DFT results

compound, symmetry, functional, optical permittivity ε_opt, ionic dielectric constant ε_ion, optical refractive index, birefringence, sub-gap reflectivity R, electronic polarizability volume [Å³ per formula unit]
Nb2O15P4, "P21, #4", r2SCAN, 2.84, 4.36, 1.69, 0.040, 0.065, 26.8